Simulation summary

- second transition state in the aqueous cleavage of the Si-O bond of Si(OH)2-O in the ring Si(OH)2O(SiH2O)3 (a cluster model of SiO2) by HF, 3 further explicit waters, etchant at 1 mol/L, associative path; at this point: H transfer: ωB97M-V/SMD//B3LYP-D4 Wiberg bond index (WBI) for the Si-O bond to the departing group 0.41, net atomic charge of the silicon centre from intrinsic atomic orbitals 1.92 e, charge of the departing O atom in the intrinsic atomic orbital basis -0.91 e
- F occupying the oxygen site in a-InGaZnO$_{4}$ cooled from the melt at 3 K/ps, charge -1, as a fluoride ion, with two electrons trapped near it, with F bonded to Zn at 2.10 Å, In at 2.13 Å, In at 2.53 Å: r2SCAN (remark: a learned potential made the glass) harmonic frequency of the defect's highest localized mode with the host clamped 379 1/cm, net Bader charge of that fluorine atom -0.80 e